First-principles data

gaseous Mn2(CO)10, name: dimanganese decacarbonyl / ωB97X-D3(BJ) / charge on each manganese atom by Hirshfeld partitioning -0.07 e / lowest carbonyl ligand Hirshfeld charge q(CO) 0.00 e / most positive Hirshfeld charge on a single CO ligand 0.02 e